HSE06 on r²SCAN geometries gives an O atom (bonded to 2 In and 2 Zn; 3.49 Å from the defect) at interstitial H (charge +1; as a hydroxyl; nearest metals Zn at 2.3 Å, Zn at 2.5 Å, Zn at 2.8 Å, Ga at 3.1 Å and Zn at 3.1 Å) in amorphous In-Ga-Zn oxide (In:Ga:Zn = 3:1:2) (remark: such values missed their lab check; a learned potential made the glass) an electric quadrupole coupling constant C_Q of the O-17 nucleus of -1.89 MHz. LC-ωPBE-D3(BJ)/SMD//B3LYP-D4 gives Si–O bond cleavage in Si(C₂H₅)(CH₃)₂-OSiH₃ (silylated oxide or low-k film cluster model) by HF₂⁻ in aqueous solution (explicit solvation by 3 further H2O, 1 mol dm⁻³ etchant, by an associative mechanism) (remark: this method missed its lab check) a Gibbs free energy barrier at 25 °C (largest rise from the reactants or any preceding minimum) of 95.6 kJ/mol and a per-bond log10 TST rate (rate in s⁻¹) for 1 M etchant at T = 25 °C of -3.9. r²SCAN+rVV10//rev-vdW-DF2 gives Cu(hfac)(vtms) adsorbed on Al-terminated θ-CuAl2(001) precovered with 1.6 hfac per nm² (1.83 nm² cell, hfac: hexafluoroacetylacetonate, vtms: vinyltrimethylsilane, SiC5H12) (remark: the same calculation in rev-vdW-DF2 missed its lab check on clean surfaces; the surface itself rearranges; the layer rearranges into a higher form than its reference, and a lower one may exist) an adsorbate binding energy (negative = attractive) of -2.90 eV. r²SCAN+rVV10 gives a bilayer of H-WSeTe (Se-W-Te from the bottom) in AbA BaB stacking (stacking order: bottom → top, anions: uppercase) a vertical distance between the nearest atomic planes of adjacent layers of 3.396 angstrom, a frequency of the shearing vibration between rigid layers of 14.6 cm-1 and a rigid-layer compressional mode frequency of 24.3 cm-1. r²SCAN ΔSCF on r²SCAN+rVV10 geometries gives a surface Hf atom (bonded to 6 O, and to F of the adsorbate; 3.7 Å below the adsorbate-free surface's top heavy atom) beside intact adsorbed SiF4 on a-HfO₂ with F coverage of 6.7 nm⁻² (surface concentration Γ = 0.84 nm⁻²) (remark: its lab check passed, but had no case like this; one small patch, and a learned potential made the glass; the surface is metastable, as it has a lower form; a bond of the surface opens; less sure for a transition metal in a compound) a ΔBE(Hf 4f7/2) vs. the substrate peak of 0.40 eV, an initial-state term of ΔEB(Hf 4f7/2) relative to the substrate line of 0.32 eV and a final-state (screening) contribution to the Hf 4f7/2 binding energy shift from the substrate line of 0.08 eV. r²SCAN+rVV10 gives sliding parallel MoGe₂N₄ bilayer, from AbBcBbA BcCaCcB to AbBcBbA CaAbAaC stacking (stacking order: bottom → top, anions: uppercase) (remark: not checked against measurements) a 2D elastic coefficient C11 for an individual layer of 478.3 N/m and a 2D elastic coefficient C12 for an individual layer of 152.6 N/m. one-shot HSE06 on r²SCAN+rVV10 orbitals and geometries gives an unsupported (100) nanosheet comprising 6 cationic layers of orthorhombic Pca21-ZrO₂ (spontaneous polarization along c, 1×2 cell, bare surfaces, 1 Zr replaced by Hf per 51 Å² cell, dopants in the outermost cation plane) (remark: not checked against measurements; the doped film is only metastable; the k-mesh can miss a band edge) an ionisation energy I for the face near the dopant sites of 8.33 eV, an IE (face away from the dopants) of 8.28 eV, an electron affinity Eea of the film face nearer the dopant atoms of 3.17 eV, a far-side electron affinity of 3.12 eV and a calculated band-gap energy (counting any surface states) of 5.2 eV. HISS predicts that N on O's site in Cu2O [Pn-3m] (net spin 1 μB at charge 0 and 0 μB at charge -1) (remark: this method missed its lab check) has an acceptor level (0/-) above Ev of 0.89 eV and an acceptor level (0/-) below Ec of 1.97 eV. r²SCAN predicts that an O atom (bonded to 2 In and 1 Ga; 3.85 Å from the defect) at an O vacancy (charge 0; the missing O was bonded to 3 Ga; nearest metals Ga at 1.5 Å, Ga at 1.5 Å, Ga at 2.4 Å, Ga at 3.0 Å and Ga at 3.0 Å) in a-InGaO (In:Ga = 1:2) (remark: not checked against measurements; a learned potential made the glass; with the core hole its sign may differ) has an initial-state contribution to the O 1s binding energy shift from the average over O atoms in the defect-free film of -0.29 eV and an O 1s BE shift (initial state only, same atom, defective minus pristine) of 0.03 eV. RPBE on r²SCAN geometries predicts that La on Ti's site in Ti5Si3 [P63/mcm] (the lowest of the inequivalent sites, rich limits set by the pure elements or spontaneous vacancies, ignoring other compounds) (remark: not checked against measurements) has a solution energy of La under Ti-rich conditions, relative to bulk La of 2.21 eV and a solution energy of La under Si-rich conditions, relative to bulk La of 1.01 eV. transition-state theory on RPBE//r²SCAN+rVV10 predicts that the etch step (*O)ZrF3 + HF(g) → *OH + ZrF4(g) (HF breaking the last Zr-O back bond; once the site has reacted with 2 HF; Zr in place of the reacting Si atom; the site also has a dative bond to *OH) on low-cristobalite SiO₂(101) carrying 4.9 single silanol (≡Si–OH) sites per nm² (simulation box with 1.63 nm² in-plane area) (remark: r2SCAN+rVV10 missed its lab check on barriers; the saddle may be that of another motion) has a decadic logarithm of the barrier-crossing frequency per vacant site in s⁻¹ from the gas at 1 Torr and 25 °C of -8.9, a decadic logarithm of the barrier-crossing frequency per vacant site in s⁻¹ from the gas at 1 Torr and 250 °C of -4.2, a decadic logarithm of the barrier-crossing frequency per vacant site in s⁻¹ from the gas at 1 Torr and 600 °C of -1.7, a base-10 logarithm of the first-order rate constant in s⁻¹ for reaction of the adsorbed reactant at 25 °C of -3.4, a base-10 logarithm of the first-order rate constant in s⁻¹ for reaction of the adsorbed reactant at 250 °C of 3.1 and a base-10 logarithm of the first-order rate constant in s⁻¹ for reaction of the adsorbed reactant at 600 °C of 6.5. harmonic transition-state theory on RPBE//rev-vdW-DF2 gives the reaction (CH3)2NNH2* → CH3N(CH2)NH2* + H* on Ru(0001) precovered with 2.9 tmm per nm² (1.02 nm² cell, tmm: trimethylenemethane) (remark: the barrier may be too high, as the path starts above the reactants' lowest state; may be too fast, as any rise to the separated fragments isn't counted) a log10 of the reactive sticking coefficient at 300 °C, neglecting site blocking by the layer of -29.3. r²SCAN+rVV10 gives a Mo atom (in F6Mo; bonded to 6 F, and to O of the surface) of reacted MoF6 (turned into F6MoO (with O from the slab, on Zn)) on hydroxylated wurtzite ZnO(10-10), with 3.0 terminal OH, 3.0 bridging OH and 3.0 H2O per nm² (coverage 0.75 per nm²) (remark: other products may be lower) a shortest Mo–F bond length of 1.86 angstrom, a longest Mo–F bond of 2.13 angstrom, an adsorbate–surface Mo–O bond length of 1.68 angstrom and a height relative to the topmost heavy atom of the surface before adsorption of 1.6 angstrom. r²SCAN gives an O atom (bonded to 1 In and 2 Ga; 3.43 Å from the defect) at an O vacancy holding one H (charge -1; as H on metal; the missing O was bonded to 1 In and 2 Ga; nearest metals Ga at 1.6 Å, Ga at 2.0 Å, In at 2.2 Å, Ga at 3.3 Å and Ga at 3.3 Å) in a-InGaO (In:Ga = 1:5) (remark: such values missed their lab check; a learned potential made the glass; metals trap two of the electrons, and in HSE06 such forms are almost never as stable as charge +1) an electric quadrupole coupling constant C_Q of the O-17 nucleus of 3.38 MHz and an EFG asymmetry parameter η of 0.50. r²SCAN+rVV10 predicts that Zr(NEtMe)4 adsorbed on a free monolayer of MoS2, with one top S in 16 missing (associative (non-dissociative) adsorption at 0.72 nm⁻²) (remark: the gap nearly closes, so it's sensitive to the cell and method) has a slab deformation energy of 0.00 eV, a ΔE_def of the adsorbate of 0.19 eV, an interaction energy of the strained adsorbate and surface in the distortion/interaction analysis of -1.13 eV and a nonlocal vdW term of the adsorption energy of -0.85 eV. HSE06 (partly with r²SCAN force constants) + T-matrix and Boltzmann transport predicts that Ge on As's site in zinc-blende AlAs [F-43m] (charge +1, 2 unpaired electrons, no free-carrier scattering, 1e20 defects/cm³) (remark: the same calculation in r2SCAN missed its lab check on dopants that give free carriers; the defect's scattering is probably a little low; leaves out scattering by the defect's spin or reorientation; rough, as its electronic state depends on the k-points) has a lattice thermal conductivity κL at 300 K for a boundary mean free path of 20 nm of 6.45 W m⁻¹ K⁻¹, a lattice thermal conductivity κL at 300 K for a boundary mean free path of 100 nm of 12.4 W m⁻¹ K⁻¹ and a lattice thermal conductivity κL at 300 K for a boundary mean free path of 1000 nm of 21.0 W m⁻¹ K⁻¹. RPBE predicts that NO adsorbed on θ-TaN(0001), with a full layer of NH in the places of the next N (coverage 1.12 per nm², intact) (remark: not checked against measurements; an idealized termination; a bond of the surface opens) has an electronic adsorption energy ΔE_ads, exothermic negative of 0.05 eV. CCSD(T)//ωB97X-D3(BJ) gives the gas-phase dissociative ionization e⁻ + Sn(iPr)(NMe2) → Sn(iPr) + NMe2⁺ (rearranged) + 2 e⁻ (remark: not checked against measurements) a 0 K thermochemical threshold energy of 8.57 eV. r²SCAN ΔSCF on r²SCAN+rVV10 geometries predicts that an N atom (bonded to 2 C and Sn, and to Ni of the surface; one of 2 alike) of intact adsorbed Sn(NMe2)4 on clean NiSi(010) (Pnma setting, b the shortest axis) (surface concentration Γ = 0.44 nm⁻²) (remark: not checked against measurements; the thin slab distorts; the surface is metastable, as it has a lower form; at best metastable, as a reacted form is lower) has a N 1s BE shift vs. N bonded to 2 C and Sn in Sn(NMe2)4(g) (WF of adsorbate-free surface added) of -1.41 eV, a N 1s initial-state CLS (vs. N bonded to 2 C and Sn in gas-phase TDMASn, adsorbate-free surface work function added) of 1.01 eV and a final-state (screening) part of the N 1s shift (relative to N bonded to 2 C and Sn in gaseous Sn(NMe2)4, after adding the adsorbate-free surface's work function) of -2.42 eV. PBEsol on HSE06 geometries predicts that a chromium atom occupying a gallium lattice site in gallium monoarsenide (GaAs) (charge -1, spin 2, about Cs symmetry, nucleus: As with 3 Ga at 2.41 to 2.44 Å and 1 Cr at 2.49 Å, 2.49 Å from the atom with the most spin, mean of 2 alike) (remark: the isotropic part lacks core polarization; in a test radical the isotropic part was over 25% off the all-electron value) has a ⁷⁵As isotropic hfcc of -21.9 MHz and an axial component T of the As-75 hyperfine tensor (A∥ = a_iso + 2T) of -3.74 MHz. r²SCAN gives a free-standing [110] nanowire (d = 0.44 nm) of Al₃Os₂ [I4/mmm, No. 139] (periodic Al₃Os₂ cell of 5 atoms, current parallel to the wire, at 300 K) (remark: not checked against measurements; partly reconstructed from the ideal cut; magnetic here, unlike the bulk, perhaps spuriously) a G_ball (ΔEF = -0.2 eV) of 0.986 G₀, a G_ball (ΔEF = -0.1 eV) of 0.996 G₀, a G_ball (ΔEF = +0.1 eV) of 1.39 G₀ and a G_ball (ΔEF = +0.2 eV) of 1.76 G₀. r²SCAN on HSE06 geometries gives Ag on Si's site in zinc-blende SiGe [F-43m] (an ordered alloy, charge 0, spin 1/2, about Cs symmetry, nucleus: Si with 4 Ge at 2.40 to 2.42 Å, 2.4 Å from the atom with the most spin, mean of 2 alike) (remark: not the lowest state that a search found; not HSE06's ground state; may be spin-contaminated; sensitive to the k-mesh; rough, as it's sensitive to the k-mesh; the isotropic part lacks core polarization) a ²⁹Si isotropic hyperfine coupling constant of 14.4 MHz and an anisotropic ²⁹Si hyperfine constant b (A∥ = a + 2b) of 2.45 MHz. r²SCAN+rVV10//rev-vdW-DF2 predicts that the reaction of adsorbed Ir(CH₂CHCH₂)(CO)₃ with adsorbed O to give adsorbed Ir(CH₂CHCH)(CO)₃ and adsorbed OH on Ir(111) pre-covered with 7.4 O atoms per nm² (slab area 1.61 × 10⁻¹⁴ cm² per cell) (remark: the same calculation in rev-vdW-DF2 missed its lab check on clean surfaces' barriers; a ligand is bound by another atom than usual; an adsorbed state may be short-lived; the barrier may be far too high, as the path may not begin at the reactant's lowest pose) has an activation energy relative to the separately adsorbed reactants of 1.75 eV. HISS predicts that a Si vacancy with added 3 H near the interface of Si3N4 on Si(001) (1.2 Å into the Si from interface 1) (remark: one site in one model; includes a wider rearrangement of the stack; the carrier is trapped on other atoms nearby; not checked against measurements) has a passivation energy relative to H₂ molecules (negative if exothermic) with the Fermi level at Si midgap of -1.99 eV. r²SCAN+rVV10 on r²SCAN geometries predicts that one impact of a neutral 50 eV Ar atom on Cl-passivated 2×1 Si(100) surface with each dimer atom capped by a single Cl (incident at 55° from the normal, on a line that passes 0.91 Å from Cl 1.9 Å above the top and 1.65 Å from Si 1.2 Å below the top, slab at 0 K) (remark: not checked against measurements; a longer run might end differently; one trajectory, not a mean) has a ΔE from the pre-impact slab and free projectile to the relaxed slab and everything that left it, at rest of 4.22 eV. HSE06 on r²SCAN geometries gives an O atom (bonded to 2 In and 1 Ga; 3.09 Å from the defect) at an O vacancy holding one H (charge +1; as H on metal; the missing O was bonded to 1 In, 1 Ga and 2 Zn; nearest metals In at 2.0 Å, Zn at 2.1 Å, Zn at 2.3 Å, Ga at 2.5 Å and In at 3.6 Å) in amorphous In-Ga-Zn oxide (In:Ga:Zn = 3:2:1) (remark: such values missed their lab check; a learned potential made the glass; includes a lasting rearrangement of the glass) an electric quadrupole coupling constant C_Q of the O-17 nucleus of 3.99 MHz. harmonic transition-state theory on optB88-vdW//rev-vdW-DF2 gives the reaction Al(CH3CH(CH2)CH3)3Cl* → Al(CH3CH(CH2)CH3)2Cl* + CH3CH(CH2)CH3* on Al/Cu-terminated η2-CuAl(001) (axes b < c < a) (remark: the same calculation in rev-vdW-DF2 missed its lab check on barriers) a 200 °C forward rate constant, log10(k/s⁻¹) of 5.3, a 300 °C forward rate constant, log10(k/s⁻¹) of 6.7, a 400 °C forward rate constant, log10(k/s⁻¹) of 7.7 and a log₁₀(k_−1/s⁻¹), reverse step, per site with θ = 1 for each reacting adsorbate, T = 300 °C of -1.1. HSE06 gives a vacancy on an O site near the interface of nitrided SiO₂ with Si(110) (distance to interface 1 = 3.4 Å, in a-SiO₂, Si coordination number 2) (remark: one site in one model; shallow levels aren't counted) a stable charge state throughout the Si band gap of 0.00 e. r²SCAN with a full core hole predicts that an O atom (neighbours In at 2.13 Å (which has 6 O), In at 2.13 Å (6 O), In at 2.14 Å (5 O), In at 2.45 Å (6 O)) in a-InGaO (In:Ga = 2:1) (no defects, quench #7, broadening = 1 eV, energy calibrated to expt. ZnO peak) (remark: such values missed their lab check; a learned potential made the glass) has an oxygen K-edge XAS onset (0.25 Mb cross-section threshold) of 531.58 eV, an O K-edge XAS intensity-weighted average energy (IWAE, 528–548 eV) of 538.38 eV, an O K-edge XAS peak position (1st of 3 peaks) of 533.3 eV, an O K-edge photoabsorption peak location (no. 2 of 3) of 536.5 eV and an energy of the 3rd of 3 peaks in the O K-edge XAS spectrum of 538.7 eV. PBEsol on r²SCAN geometries gives a nickel atom occupying a hafnium lattice site in hafnium diboride (HfB₂) [P6/mmm, No. 191] (remark: not checked against measurements; may not be converged with the cell's size) a defect formation energy of dissolved Ni, chemical potentials fixed by bulk Ni and bulk Hf of 4.50 eV. ωB97X-D3(BJ) gives the gas-phase oxidative addition Ru(acac)2(CO) + N2H4 → Ru(acac)2(NH2)2(CO) (acac: acetylacetonate) (remark: spin-contaminated) a ΔSTS (298 K, 1 bar, singlet, step 2 of 2, vs. separated reactants) of -167.9 J/(mol K) and a ΔE_ZPE (separated reactants → transition state of singlet step 2 of 2) of -5.8 kJ/mol. RPBE gives a Cr monomer at a close-packed step on W(110) (remark: the same calculation in r2SCAN+rVV10 missed its lab check on barriers; functionals disagree on its spin) an upper-terrace diffusion barrier (hopping) of 0.450 eV, an Ea for hopping along the step foot of 0.398 eV, a hopping barrier for interlayer transport down the step, measured from the upper-edge site of 0.783 eV and an Ehrlich–Schwöbel barrier via hopping (saddle-point energy at the step minus that on the terrace) of 0.551 eV.